Simulation summary

Mg2Hg2SeS3 (Pm) was studied in mBEEF, where its energy of mixing from MgHgSe2 and MgHgS2 in the Pmn21 structure equals 16.68 meV/atom.